First-principles data

formula	symmetry	system	functional	result
Al<sub>3</sub>PAsSb(010) surface	Imm2	6.2 Å thick film	PBE	mean distance to the nearest neighbour 2.463 Å; distance between the film's outermost nuclei 4.921 Å; shortest distance between two atoms 2.374 Å
K3ClI2	C2/m	under +2.4% of biaxial strain in the (11-20) plane (on the ordered crystal's own axes)	HSE06@PBE	computed widest gap near the Fermi level 4.656 eV; computed gap between filled and empty levels 4.656 eV